Simulation summary

| Formula | System | Functional | Interatomic Cl-Zr distance in the activated complex (bond made by the reaction) [Å] | Interatomic H-F distance in the activated complex (bond made by the reaction) [Å] | Interatomic H-Cl distance in the activated complex (bond cleaved by the reaction) [Å] | Interatomic F-Zr distance in the activated complex (bond cleaved by the reaction) [Å] | Lower bound on the imaginary frequency of the transition state [1/cm] |
|---|---|---|---|---|---|---|---|
| β-phase ZrF₄(100) | ligand transfer F* + HCl → Cl* + HF, which hands Cl to a top Zr atom (originally bonded to 6 F), A = 1.54 nm² per surface cell | r2SCAN+rVV10 | 2.64 | 1.29 | 1.45 | 2.07 | 378 |